Simulation summary

At the rev-vdW-DF2 level, the SiHCl$_3$* → SiCl$_3$* + H* step on RhSi(011) with Si termination, MnP prototype, axes b < a < c, and 7.6 Cl per nm² preadsorbed (supercell area of 1.58 nm²) (remark: the layer rearranges into a higher form than its reference, and a lower one may exist) shows a Si-H distance in the transition state (breaking bond) of 1.61 Å, a magnitude of the transition state's imaginary frequency (rigid slab) of 95 cm-1, a net Bader charge on the adsorbate in the transition state of 0.02 e and a zero-point correction to the forward barrier of -0.04 eV. According to ωB97M-V/C-PCM//B3LYP-D4, the cleavage of the Ge–Ge bond in the Ge cluster model Ge(GeH$_3$)(OH)$_2$-GeH$_3$ by aqueous OH⁻ (2 added explicit waters, c(etchant) = 1 mol/L, along the associative path) (remark: this method missed its lab check) has a Gibbs energy of the reactant complex relative to the separated reactants (25 °C) of -9.6 kJ/mol, a Gibbs energy of the first transition state relative to the separated reactants (Ge-O forms, 25 °C) of 15.9 kJ/mol, a Gibbs energy of the first intermediate relative to the separated reactants (adduct, 25 °C) of 0.7 kJ/mol, a Gibbs energy of the second transition state relative to the separated reactants (Ge-Ge breaks, 25 °C) of 19.4 kJ/mol, a Gibbs energy of the second intermediate relative to the separated reactants (with the bond broken and a new group on the center, 25 °C) of 20.4 kJ/mol and a Gibbs energy of the third transition state relative to the separated reactants (H transfer, 25 °C) of 41.3 kJ/mol. According to harmonic transition-state theory on RPBE//rev-vdW-DF2, the elementary step CH$_3$OH* + * → CH$_3$* + OH* on Al-terminated NiAl(100) has a log10 of the forward rate constant in s⁻¹ (200 °C) of 6.1, a log10 of the forward rate constant in s⁻¹ (300 °C) of 7.6, a log10 of the forward rate constant in s⁻¹ (400 °C) of 8.7, a log10 of the backward rate constant in s⁻¹ (300 °C, per site at unit coverages) of -12.9 and a log10 of the reaction probability per collision from the gas (300 °C) of -4.5. At the HSE06 on r²SCAN geometries level, an O atom (bonded to 1 Ga and 2 Zn; 2.50 Å from the defect) at an O vacancy (charge 0; the missing O was bonded to 2 Ga and 1 Zn; nearest metals Zn at 1.5 Å, Ga at 1.9 Å, Ga at 2.4 Å, Ga at 2.9 Å and Zn at 3.2 Å) in Ga-Zn-O in the amorphous phase (Ga:Zn at. ratio 1:2) (remark: such values missed their lab check; a learned potential made the glass; includes a lasting rearrangement of the glass) shows a quadrupole coupling C_Q of ¹⁷O of 4.73 MHz. At the RPBE at r²SCAN's lattice level, Se at a substitutional site next to a Cl interstitial defect in silicon-I (charge 0, Cs symmetry, local vibrational mode: the only one, mainly a stretch of Si-Cl) shows a harmonic wavenumber (64-site cell, one k-point) of 533 cm-1. According to optB88-vdW//rev-vdW-DF2, the reaction SiF2I* → SiFI* + F* on Si/Ti-terminated Ti5Si3(0001) (remark: not checked against measurements; the program warned about an electronic state) has a reaction energy (each species adsorbed separately) of -1.10 eV. According to r²SCAN+rVV10, the etch step *OH + *OH → *O + H2O(g) (H2O forming from OH and a neighbouring OH; once the site has reacted with 2 HBr) on clean α-Al$_2$O$_3$(1$\bar{1}$02) surface (cell area 1.22 nm²) has a change in the cell's outward dipole (at the transition state, from the surface before the step) of -0.12 e Å, a highest occupied level of the slab (after the step, with any gaseous product gone, relative to vacuum) of -6.54 eV, a lowest unoccupied level of the slab (after the step, with any gaseous product gone, relative to vacuum) of -2.69 eV and a change in the cell's outward dipole (after the step, with any gaseous product gone, from the surface before the step) of 0.03 e Å. At the r²SCAN level, Al incorporated on the Si sublattice next to a F interstitial defect in 4H-silicon carbide (h configuration on the Si sublattice, M(q = 0) = 0 μ_B, M(q = -1) = 1 μ_B, with the q = 0 state metastable) (remark: a lower electronic state was found; one charge is never the lowest (negative U); such values missed their lab check) shows a relaxation energy (charge 0, from the geometry of charge -1) of 1.46 eV.